Simulation summary

## (100)-oriented τ-Co₂₀Al₃B₆ surface, outermost layer a half-occupied layer of Al, subsurface B
r²SCAN results
tensile surface stress averaged over directions: 1.5 N/m

## ZrNF (zirconium nitride fluoride) (P2₁/c), (011) surface, outermost layer F, subsurface ZrN₂
r²SCAN results
tensile surface stress averaged over directions: 0.7 N/m

## (001)-oriented CoRhAs surface (Pnma), outermost layer Rh, subsurface As
r²SCAN results
tensile surface stress averaged over directions: 1.5 N/m

## (100)-oriented TlFe₂S₃ surface (P2₁/m), outermost layer S, subsurface Tl
r²SCAN results
tensile surface stress averaged over directions: 0.0 N/m